low-temperature Ir2LaSi2 by GGA-PBEsol => D_calc 11.16 g/cm3, N(EF) 0.42 per eV per atom
Li6TiO5 in I4mm by r²SCAN => D_calc 2.69 g/cm3, formation energy with respect to competing phases 22 meV atom⁻¹, atomization energy per atom 4.78 eV/atom
OsCoO4 in F-43m, No. 216 by GGA-PBE => D_calc 3.52 g/cm3, atomization energy per atom 5.12 eV/atom, N(EF) 0.51 per eV per atom
RbRuCl6 in R-3 by r2SCAN+rVV10 => D_calc 3.25 g/cm3, atomization energy per atom 3.09 eV/atom
Gd4C2OSe in R-3m by r²SCAN => D_calc 8.46 g/cm3, formation energy with respect to competing phases 36 meV atom⁻¹, atomization energy per atom 6.11 eV/atom, N(EF) 0.07 per eV per atom
PdHg2Pb2 in P4/mnc, no spin by r²SCAN => D_calc 11.98 g/cm3, atomization energy per atom 2.23 eV/atom, N(EF) 0.31 per eV per atom
BaPdAl2Sn in P4/nmm by r2SCAN+rVV10 => D_calc 5.83 g/cm3, formation energy with respect to competing phases 223 meV atom⁻¹, atomization energy per atom 4.05 eV/atom, N(EF) 0.43 per eV per atom
OsMn in I4_1/amd, No. 141 by r²SCAN => D_calc 15.18 g/cm3, formation energy with respect to competing phases 71 meV atom⁻¹, atomization energy per atom 5.71 eV/atom, N(EF) 0.78 per eV per atom